With HSE06, we obtain for the calcium yttrium oxide CaY2O4 (space group Fd-3m) a calculated minimum direct energy gap of 5.93 eV and a calculated band-gap energy (incl. SOC) of 5.81 eV.
With r2SCANh, we obtain for GeIn2Se4 (space group I222) a calculated minimum direct energy gap of 2.26 eV, a calculated band-gap energy (incl. SOC) of 1.92 eV, a mass per unit volume of 4.80 g/cc and a decomposition energy (negative if stable) of 114 meV atom⁻¹.
Calculations on Ag2GeO3 (silver metagermanate) (space group P212121) with r²SCAN yield a calculated minimum direct energy gap of 0.52 eV.
With HSE06, we obtain for AsS (arsenic monosulfide) (space group Pbcn) a calculated minimum direct energy gap of 1.21 eV.
Calculations on CaCF6 (space group Fm-3m) (no spin) with r2SCAN0 yield a calculated minimum direct energy gap of 9.93 eV and a mass per unit volume of 2.59 g/cc.
Calculations on CrO6ScTe (space group P-31c) with HSE06 yield a calculated minimum direct energy gap of 4.24 eV.
With r2SCAN+U, we obtain for the manganese vanadium oxide Mn2VO5 (space group Pnma) a calculated minimum direct energy gap of 0.53 eV.
With HSE06, we obtain for AsBiCd2O6 (space group Cmc21) a calculated minimum direct energy gap of 3.35 eV.